DFT results

Task: estimate the EAM (force field) result for tetragonal CoNiCu (space group I4mm, #107).
Answer: bulk modulus 157 GPa

Q: What does DFT-PBE give for rhombohedral Zn2Al3CrS8 (space group R-3m, #166)?
A: The bulk modulus is 86 GPa.